| Compound | Case | Functional | Remark | Electric quadrupole coupling constant C_Q of the O-17 nucleus [MHz] |
|---|---|---|---|---|
| a-InGaZnO (In:Ga:Zn = 10:1:1) | O atom (bonded to 3 In at 2.07 to 2.09 Å), quenched structure 2, no defects | LAK on r2SCAN geometries | such values missed their lab check; a learned potential made the glass | 4.70 |